Compound & Symmetry & Case & Functional & Remark & Result & experiment \\
\hline
AuScGe & P63mc, no. 186 & (10-12) surface & r2SCAN meta-GGA & - & specific surface energy 1.3 J/m^2 & - \\
Sc2Au & Pnma & (010) surface & r2SCAN meta-GGA & - & workfunction 3.6 eV & - \\
Si31P & I-43m & - & r2SCAN meta-GGA & - & atomic volume 20 Å^3/atom & - \\
TiSi31 & I-43m, no. 217 & (100) surface & r2SCAN meta-GGA & may be polar & specific surface energy 1.5 J/m^2 & - \\
PbTi3B & Pm-3m, no. 221 & - & r2SCAN+rVV10 & - & net magnetization 0.0 Bohr magnetons per atom & - \\
GaAu2Sc & Fm-3m, no. 225 & (110) surface & r2SCAN meta-GGA & - & specific surface energy 1.1 J/m^2 & - \\
Ir2MgY2 & Immm, no. 71 & (001) surface & r2SCAN meta-GGA & - & workfunction 2.7 eV & - \\
BeB2 & Cmcm & (010) surface & r2SCAN+rVV10 & - & specific surface energy 1.5 J/m^2 & - \\
L21 InAu2Sc & - & - & DFT (PBEsol) & - & calculated VBM–CBM gap 0.0 eV & - \\
TcSc2Li & Fm-3m, no. 225 & (111) surface & r2SCAN meta-GGA & - & workfunction 3.1 eV & - \\
NbSi31 & I-43m & (321) surface & r2SCAN meta-GGA & perhaps lowered by a distortion & specific surface energy 1.5 J/m^2 & - \\
AlB2-type TiB2 & P6/mmm, no. 191 & (10-11) surface & r2SCAN+rVV10 & - & workfunction 4.6 eV & TiB2 (P6/mmm): work function = 3.95 eV (probably effective work function, thermionic emission) \\
Zn3CdSe4 & P-43m, no. 215 & - & r2SCAN meta-GGA & - & atomic volume 24 Å^3/atom & - \\
Mg26MnO27 & Fm-3m & - & r2SCAN meta-GGA & the magnetic order is undecided & largest local moment 4.16 μB; spontaneous magnetization 0.12 T & - \\
β-Ga2O3 & C2/m & Ga vacancy & the study of a defect (r2SCAN, against HSE06's band edges) & - & defect formation enthalpy at mid-gap EF under the growth conditions most favourable to the defect 5.12 eV & - \\
Ga15BiN16 & P3m1, no. 156 & - & r2SCANh & - & net magnetization 0.0 Bohr magnetons per atom & - \\
La2AsSe & P4/mmm, no. 123 & - & r2SCAN+rVV10 & - & formation energy per atom -2.1 eV per atom & - \\
ScAuSi & P-6m2 & - & r2SCAN meta-GGA & - & modulus of elasticity in shear 74 GPa; elastic modulus (E) 185 GPa & - \\
ZnIr2Zr2 & Immm, no. 71 & - & r2SCAN meta-GGA & - & formation energy per atom -0.8 eV per atom & - \\
Zn16AsS15 & I-43m, no. 217 & - & HSE06 hybrid DFT & - & calculated VBM–CBM gap 0.0 eV & - \\
wolframite-type ScTaO4 & P2/c & - & r2SCAN meta-GGA & - & formation energy per atom -3.5 eV per atom & - \\
OsSc2Li & Fm-3m, no. 225 & (110) surface & r2SCAN meta-GGA & - & workfunction 3.7 eV & - \\
B2 OsZr & - & (211) surface & r2SCAN meta-GGA & - & workfunction 3.4 eV & - \\
OsB2 & P63/mmc & (10-11) surface & r2SCAN+rVV10 & - & specific surface energy 2.8 J/m^2 & - \\
TlLa3O & Pm-3m, no. 221 & (221) surface & r2SCAN+rVV10 & - & specific surface energy 1.2 J/m^2 & - \\
OsW2B2 & Pnnm, no. 58 & (010) surface & r2SCAN+rVV10 & - & specific surface energy 3.2 J/m^2 & - \\
LaSiBr & P-3m1 & - & r2SCAN+D4 & - & atomic volume 28 Å^3/atom & - \\
Zn16S15F & I-43m & (110) surface, another cut & r2SCAN meta-GGA & - & specific surface energy 0.5 J/m^2 & - \\
Ga16AsN15 & P3m1, no. 156 & - & r2SCANh & - & atomic volume 12 Å^3/atom & - \\
Ga27As26N & F-43m, no. 216 & - & r2SCAN meta-GGA & - & net magnetization 0.0 Bohr magnetons per atom & - \\
GeSi31 & I-43m, no. 217 & - & r2SCAN meta-GGA & - & modulus of elasticity in shear 68 GPa; elastic modulus (E) 166 GPa & - \\
In2IrLi & Fm-3m, no. 225 & (331) surface & r2SCAN meta-GGA & - & specific surface energy 1.0 J/m^2 & - \\